{"compound": "rutile GeO2:F (P42/mnm) with F_O on 2.08% of O sites, 1.5×10²¹ cm⁻³", "system": "neutral dopants arranged periodically, fixed undoped r2SCAN cell, without spin-orbit interaction", "method": "LAK on r2SCAN geometries", "remark": "the same calculation in HSE06 missed its lab check", "calculated carrier-induced bandgap shift at matched electron density (undoped host, uniform neutralising background) [eV]": 0.005, "upward shift of the absorption onset energy (pristine host, same electron density, uniform neutralising background) [eV]": 1.509, "electron effective mass from the plasma frequency (undoped host in jellium, same n) [m0]": 0.489, "bare plasma frequency ω_p of the dopant-free host with equally many electrons in jellium [eV]": 2.05}